Computed values

Within PBE+D3(BJ), a neutral S vacancy (site 1 of 4) in MoW3S8 in Imm2 (24-atom cell) is found to have an average outward breathing displacement of the defect's nearest neighbours of -0.043 Å and a largest displacement of a host atom of 0.051 Å.
The neutral vacancy (V_{Ba}) in Ba in Im-3m, No. 229 (32-atom host supercell) was studied in GGA-PBEsol, where its average outward breathing displacement of the defect's nearest neighbours equals -0.162 Å and its largest displacement of a host atom equals 0.168 Å.
The neutral nickel vacancy (V_{Ni}) in intermetallic Pt3NiAl4 in R3, No. 146 (32-atom host supercell) was studied in GGA-PBEsol, where its average outward breathing displacement of the defect's nearest neighbours equals -0.007 Å and its largest displacement of a host atom equals 0.056 Å.
Within DFT-LDA, the neutral nitrogen vacancy (V_{N}) (site 8 of 8) in gallium aluminum nitride GaAl7N8 in Cm, No. 8 (32-atom host supercell) is found to have an average outward breathing displacement of the defect's nearest neighbours of -0.040 Å and a largest displacement of a host atom of 0.082 Å.
The neutral tantalum vacancy (V_{Ta}) in intermetallic TaAl in R-3m, No. 166 (32-atom host supercell) was studied in GGA-PBE, where its average outward breathing displacement of the defect's nearest neighbours equals 0.000 Å and its largest displacement of a host atom equals 0.057 Å.
The neutral selenium vacancy (V_{Se}) (site 4 of 5) in Pt3TeSe5 in Cm, No. 8 (27-atom host supercell) was studied in PBE+D3(BJ), where its average outward breathing displacement of the defect's nearest neighbours equals -0.006 Å and its largest displacement of a host atom equals 0.069 Å.
Within GGA-PBEsol, the neutral silicon vacancy (V_{Si}) (site 5 of 5) in tin silicide SnSi5 in P-3m1, No. 164 (36-atom host supercell) is found to have an average outward breathing displacement of the defect's nearest neighbours of -0.571 Å and a largest displacement of a host atom of 1.986 Å.
Within r²SCAN, neutral antisite tungsten on the silicon sublattice (W_{Si}) (3-fold site) in tungsten ruthenium silicide WRuSi in P31m, No. 157 (27-atom host supercell) is found to have an average outward breathing displacement of the defect's nearest neighbours of 0.058 Å and a largest displacement of a host atom of 0.093 Å.
Within PBE+D3(BJ), neutral antisite sulfur on the tellurium sublattice (S_{Te}) (site 4 of 4) in MoSTe in P3m1, No. 156 (36-atom host supercell) is found to have an average outward breathing displacement of the defect's nearest neighbours of -0.072 Å and a largest displacement of a host atom of 0.072 Å.
The neutral oxygen vacancy (V_{O}) (3-fold site) in baddeleyite-type HfO2 (24-atom host supercell) was studied in GGA-PBEsol, where its average outward breathing displacement of the defect's nearest neighbours equals -0.013 Å and its largest displacement of a host atom equals 0.069 Å.
Within GGA-PBE, the neutral niobium vacancy (V_{Nb}) in tantalum niobium carbide Ta2NbC3 in Immm, No. 71 (30-atom host supercell) is found to have an average outward breathing displacement of the defect's nearest neighbours of 0.036 Å and a largest displacement of a host atom of 0.102 Å.
Neutral antisite molybdenum on the sulfur sublattice (Mo_{S}) (site 2 of 4) in titanium molybdenum sulfide TiMo3S8 in P-6m2, No. 187 (36-atom host supercell) was studied in rev-vdW-DF2, where its average outward breathing displacement of the defect's nearest neighbours equals 0.020 Å and its largest displacement of a host atom equals 0.252 Å.